Simulation summary

At the BEEF-vdW on rev-vdW-DF2 geometries level, an ordered monolayer of the carboxylic acid C8H8O2 (R-COOH → RCOO* + ½ H2, R = benzyl) on clean Ta(110) (3.72 molecules per nm², 2 per cell) (remark: not checked against measurements) shows a work function of the uncoated surface of 5.01 eV.